DFT results

r²SCAN+D3(BJ) predicts that C18H8N4O2 (C2/m) (+2% uniaxial strain along [100], other dimensions held) has a mean distance to the closest neighbouring atom of 1.201 Å, a shortest N–neighbor distance in the first coordination shell of 1.310 Å and a longest N bond length in the first coordination shell of 1.359 Å.